Calculated properties

Calculations on monoclinic Sr4Nd4Ga3AlO16 (C2, #5) with r²SCAN yield a formation energy of -3.1 eV/atom.

With r²SCAN, we obtain for monoclinic LaAc2GaN3 (P2_1, #4) a formation energy of -1.2 eV/atom.

With r²SCAN, we obtain for cubic ytterbium hexaboride (Pm-3m, #221) a formation energy of -0.5 eV/atom.

With r²SCAN, we obtain for ZnBeO2 (Pmc21) a formation energy of -2.2 eV/atom.

With r2SCAN+rVV10, we obtain for Na4P2Se6 (P-1) a formation energy of -0.8 eV/atom.

Calculations on monoclinic Tl3BaSr8Nb12O39N (Pm, #6) (treated as non-magnetic) with r2SCANh yield a formation energy of -3.0 eV/atom.

Calculations on orthorhombic Mo5O2S8 (Cmcm, #63) with r²SCAN yield a formation energy of -1.2 eV/atom.

With r2SCAN+rVV10, we obtain for tetragonal cobalt disulphide (P4_2/nmc, #137) a formation energy of 0.0 eV/atom. Experimentally, CoS2 (cubic, Pa-3) has a formation enthalpy of -153.1 kJ/mol (298 K).